At the HSE level, Ga₄Al₂As₃P₃ (C2) (remark: doubtful: it includes the strain energy of another functional's geometry) shows a formation energy referenced to the I4̄m2 phases of Ga₂AlP₃ and Ga₂AlAs₃ of 4.934 meV atom⁻¹.